Calculated properties

Calculations on C5H5NTe3 in P-1, no. 2 (at 4.5 GPa) with TASK yield a calculated E_gap of 0.41 eV. With MACE-MPA-0 (machine-learned potential), we obtain for MgSn5S6 in C2/m, no. 12 an E_form of -0.54 eV per atom. Calculations on WReSeTe3 in P3m1, no. 156 with rev-vdW-DF2 yield a V/N of 23.9 Å3/atom. Calculations on Pb5Se4Te in R3m, no. 160 with r2SCAN meta-GGA yield a me* of 0.63 m_0. Calculations on KMgBiF6 in P312 (at 3 GPa) with rSCAN yield a me* of 1.38 m_0. With HSE06 hybrid DFT, we obtain for CuHg2GaS4 in Fmm2, no. 42 a calculated E_gap of 1.08 eV. With MS2, we obtain for ZrZn2 in Fd-3m, no. 227 (on the lattice of ZrCo2) a mean density of states in a window of roughly ±0.2 eV centred on EF of 1.015 states/eV per atom. With vdW-DF-C09, we obtain for Cd2HgS3 in I4/mmm, no. 139 a mean density of states in a window of roughly ±0.2 eV centred on EF of 0.243 states/eV per atom. With r2SCAN+rVV10, we obtain for Ta2Nb3Pt in Cmmm, no. 65 a V/N of 17.3 Å3/atom. With DFT (PBEsol), we obtain for BaLiSeF in P4/nmm, no. 129 a low-frequency dielectric constant of 11.1. With DFT (PBEsol), we obtain for CrAg3 in Pm-3m a V/N of 16.5 Å3/atom. With r2SCAN+D3(BJ), we obtain for VNbO5 in P4/nmm, no. 129 (+1.5% uniaxial strain along [100], other dimensions held) a ⟨dNN⟩ of 1.781 Å, a d_min(V–first shell) of 1.608 Å and a longest V–neighbour distance in the first coordination sphere of 1.608 Å. With PET-OMAD-S (machine-learned potential), we obtain for Pb2CdSn3S6 in C2/m, no. 12 (-3% uniaxial strain along [100], other dimensions held) an energy relative to the unstrained structure of 8.814 meV/atom and a uniaxial normal stress (compression negative) of -4.209 GPa. With PET-OMAD-S (machine-learned potential), we obtain for In3BN2P2 in P3m1, no. 156 (at 6 GPa) a V/N of 15.9 Å3/atom. Calculations on Co3Ru2Cu2 in C2/m with MACE-MPA-0 (machine-learned potential) yield a Hill-averaged shear modulus GH of 86.98 GPa, a Young's modulus (Voigt–Reuss–Hill average) of 226.3 GPa, a Poisson's ratio νH in the Hill approximation of 0.301, a longitudinal wave speed cL in a polycrystal of 5.551 km s⁻¹, a transverse elastic wave velocity in the polycrystal of 2.963 km s⁻¹ and a Debye temperature derived from elastic moduli of 429.0 K. With r2SCAN meta-GGA, we obtain for Nb2MoNi in Fm-3m, no. 225 (remark: without LO-TO splitting) a maximum zone-center phonon frequency (no LO-TO splitting) of 226 cm^-1.